DFT results

r2SCAN predicts that a neutral Zn vacancy defect in ordered Mg2.5Zn0.5Ga2 (space group P4/mmm) (periodic cell with 40 atoms) has a mean outward NN displacement Δr around the defect of -0.095 Å and a maximum host-atom displacement of 0.128 Å. GLLB-SC gives Ge5Si (space group C2/m) a theoretical minimum direct band gap of 0.497 eV. r2SCAN predicts that Hf2MnRh (space group P4/mmm) (remark: doubtful) has a mean magnitude of the group velocity on the Fermi surface of 3.158 10⁵ m/s. SevenNet-0 (machine-learned potential) predicts that Ti3MoCu2 (space group P4/mmm) (remark: without LO-TO splitting) has an ω_max(Γ) of 200 cm^-1. AM05 predicts that MoVS2Se2 (space group P-6m2) has a N(E) within ~0.4 eV of EF of 0.434 states/eV per atom, a spin polarization P close to the Fermi level of -19.05 % and a highest spin moment of any atom of 0.653 Bohr magnetons. MS-B86bl gives Ba3MgAg2 (space group P4/mmm) (remark: doubtful: it includes the strain energy of another functional's geometry) a formation energy per atom of -0.15 eV per atom. PBEsol gives paramontroseite VO2 a N(E) within ~0.4 eV of EF of 0.512 states/eV per atom, a spin polarization P close to the Fermi level of 85.93 % and a highest spin moment of any atom of 0.840 Bohr magnetons. HSE06 gives Fe at the Sn position in ordered SnSi1.5Ge1.5C (space group C2) (1 out of 6) (remark: doubtful: it includes the strain energy of another functional's geometry) a substitution energy of 0.46 eV. r2SCAN predicts that a (110)-oriented surface of TaW5Mo4 (space group P4/mmm) (6.7 Å thick) has an average nearest-neighbor distance of 2.674 Å, a film thickness t from the outermost nuclear positions of 4.583 Å and a shortest nearest-neighbor distance of 2.644 Å. vdW-DF-C09 predicts that a (100)-oriented surface of Sc4TiO4Se4 (space group C2/m) (19.7 Å thick) (remark: doubtful: it includes the strain energy of another functional's geometry) has a γ_surf of 1.09 J/m². HSE06 predicts that TiRh3 (space group Pm-3m) has a theoretical energy gap of 0.00 eV. Measurements on it find a band gap of 0 eV (a metal, no gap). r2SCAN gives a neutral Se vacancy defect (4-fold site) in In2Se5 (space group I4/m) (supercell of 28 atoms, under indium-rich conditions) an energy of formation of 1.20 eV. r2SCAN gives W5Cr3N8 (space group P3m1) an a-axis length of 2.976 Å and a cell parameter along the c axis of 23.54 Å. TASK predicts that a neutral Pt vacancy defect (5-fold site) in Ca2Pt3InAl4 (space group P-4m2) (periodic cell with 30 atoms) has a N(E) within ~0.4 eV of EF of 0.415 states/eV per atom. r2SCAN predicts that a neutral Al-on-La antisite in La2CuZn4Al3 (space group P-4m2) (periodic cell with 30 atoms) has a mean outward NN displacement Δr around the defect of 0.001 Å and a maximum host-atom displacement of 0.319 Å. HSE06+D3(BJ) predicts that I at the Se position in Bi3SbSeTe5 (space group R3m) (1 out of 4) has a substitution energy of 0.41 eV.